DFT results

As3 In1 Pd4 Sr2 in #21, Co substituting for Pd (site 1 of 3), substituted fraction x = 1/12
functional: DFT-HSE06
ΔE_sub: 0.36 eV

Mg6 Pd2 Zn1 in #164, Cd substituting for Mg (next to 3 Mg, 3 Pd and 1 Zn), substituted fraction x = 1/24
functional: DFT-r2SCAN
ΔE_sub: 0.08 eV

Sn3As2Se6 in P-3, Pb substituting for Sn (6-fold site), 1 in 9
functional: DFT-HSE06
remark: doubtful: it includes the strain energy of another functional's geometry
ΔE_sub: -0.49 eV

anti-ThCr2Si2-type La₂BiO₂, Ti substituting for La, substituted fraction x = 1/10
functional: DFT-r2SCAN
ΔE_sub: 2.54 eV

Cu2 Te3 Zr1 in #12, Bi substituting for Te (next to 2 Cu and 2 Zr), substituted fraction x = 1/12
functional: MACE-MPA-0 (machine-learned potential)
ΔE_sub: 1.40 eV

Mo2 S7 Se1 V2 in #1, P substituting for S (site 1 of 7), substituted fraction x = 1/14
functional: r²SCAN+D3(BJ)
ΔE_sub: 1.83 eV

Bi1 Cu2 La5 in #140, Sn substituting for Bi, substituted fraction x = 1/4
functional: DFT-HSE06
ΔE_sub: 0.39 eV

Ba2 Mg1 Si4 Zn3 in #115, In substituting for Zn (4-fold site), substituted fraction x = 1/12
functional: SG4
remark: doubtful: it includes the strain energy of another functional's geometry
ΔE_sub: -0.15 eV